Calculated properties

Compound  System  Functional  Remark  log10 k_fwd (s⁻¹) at 200 °C  log10 k_fwd (s⁻¹) at 300 °C  log10 k_fwd (s⁻¹) at 400 °C
Rh(CH2CHCH2)3* → Rh(CH2CHCH2)2(CH2CHCH)* + H* on Rh(111) precovered with 3.8 NH/nm²  simulation cell of 1.57 nm² in the surface plane  harmonic transition-state theory on r2SCAN+rVV10//rev-vdW-DF2  the same calculation in rev-vdW-DF2 missed its lab check on clean surfaces' barriers; the slab's lower magnetic state isn't used; may be too fast, as any rise to the separated fragments isn't counted  3.6  5.4  6.6